First-principles data

| Compound | Space group | Case | experimental value | Functional | Remark | Result |
|---|---|---|---|---|---|---|
| CaAg2SiSe4 | I222 | - | - | r2SCANh | - | optical permittivity ε_opt 6.33; lowest zone-center optical phonon frequency 37 1/cm; ω_max(Γ) with LO–TO splitting 433 1/cm |
| Cu2ZnSiSeS3 | Cm | - | - | DFT-r2SCAN | - | electronic dielectric permittivity ε_el (r2SCAN meta-GGA) 7.12 |
| aluminium molybdate | Pbcn | gap: HSE06, wavelength: 200, period: 100, width: 30, height: 150 | - | Meep, on r2SCAN with the gap of HSE06 | - | wire-grid polarisation extinction ratio for 200 nm light 36.2 dB; WGP transmittance at 200 nm 27 % |
| SrHf(BO3)2 | R-3 | - | - | DFT-HSE06 | - | lattice contribution to the thermal conductivity at 300 K, maximum over all directions (Boltzmann transport, HSE06) 5.64 W/m-K |
| ordered CdSe0.8S0.2 | R3m | - | - | DFT-r2SCAN | - | E_form -0.8 eV per atom |
| Sm3CuGeS7 | P63 | - | band gap = 2.29 eV (hexagonal, approximate) | r2SCANh | 4f levels left out | calculated band-gap energy 2.6 eV |
| stannite-type AZTS | - | - | - | Boltzmann equation in r2SCAN | - | coherence fraction κ_C/(κ_P + κ_C) at 300 K from r2SCAN BTE calculations 9.00 %; lattice thermal conductivity anisotropy ratio κ_max/κ_min at 300 K (BTE, r2SCAN) 1.84; lattice contribution to the thermal conductivity along the least conducting axis at 300 K, calculated by solving the BTE with the r²SCAN functional 0.87 W/m-K; mean phonon Γ/ω at 300 K (r2SCAN BTE) 4.00 %; r2SCAN direction-averaged lattice thermal conductivity κ_L at 300 K 1.4 W/m-K |
| Ca3Ni4Si4 | Immm | - | - | r2SCAN, with independent particles | - | extinction coefficient k of the film at 193 nm 1.60; refractive index n of the film at 193 nm 1.65; layer thickness d (OD = 3, λ = 193 nm) 68 nm |
| Lu4Hf3O12 | P-1 | - | - | DFT-r2SCAN | - | compression modulus 182 GPa |
| LiPt | P-6m2 | - | - | r2SCAN+rVV10 | - | crystal density 12.48 g/cm^3; formation energy with respect to competing phases -70 meV atom⁻¹; atomization energy per atom 4.47 eV per atom; N(E_F) 0.28 per eV per atom |
| Y5V2O12 | P-1 | - | - | r2SCAN+U | - | crystal density 5.07 g/cm^3; formation energy with respect to competing phases 10 meV atom⁻¹ |
| Nb2Fe3Al | P63/mmc | (21-30) surface | - | DFT-r2SCAN | - | specific surface energy 2.6 J/m^2 |
| Pt7Sb | Fm-3m | - | - | Eliashberg theory (on r2SCAN's linear response, with PBEsol's spin-orbit correction) | - | γ (r2SCAN, with SOC correction if any) 33.68 mJ/(mol K²); anisotropic Eliashberg T_c (r2SCAN, with any spin-orbit correction) 1.7 K; electron-phonon mass enhancement parameter λ at the r2SCAN level, after any spin-orbit coupling correction 0.61; superconducting critical temperature T_c (isotropic Migdal–Eliashberg, r2SCAN, with any spin–orbit coupling correction) 1.3 K; defect-free London length λ_L calculated with r2SCAN, including the spin-orbit correction if any 79 nm; r2SCAN superconducting coherence length in the clean limit, including any spin-orbit correction 153 nm |
| BiSc3Se2 | C2/c | - | - | DFT-r2SCAN | - | compression modulus 76 GPa |
| Mn3Cr2Si3O12 garnet | - | - | - | harmonic phonons (r2SCAN+U, with PBEsol+U's Born charges) | - | r2SCAN+U frequency of the lowest zone-center optical mode (imaginary reported as negative) 97 1/cm; r²SCAN+U mean phonon frequency ⟨ω⟩ 443 1/cm; phonon zero-point energy E_ZP from r2SCAN with a Hubbard U correction 82.3 meV atom⁻¹; maximum phonon frequency ω_max calculated with r²SCAN+U 1014 1/cm; single-axis r.m.s. atomic displacement √⟨u²⟩ of O at T = 0 K (r2SCAN with Hubbard U) 0.0533 Å; r2SCAN+U mean force constant of O 290 N/m |
| BaY2O2 | I4/mmm | (103) surface | - | r2SCAN+rVV10 | - | work function Φ 2.8 eV |